Simulation summary

HfO4Zr (Cmmm, #65), substitutional Si on the Zr site by r2SCAN with HSE06 band edges + a polaron self-interaction correction (remark: such peaks were too low in GaN) → E_em (radiative e⁻ capture, initial charge +1) 3.01 eV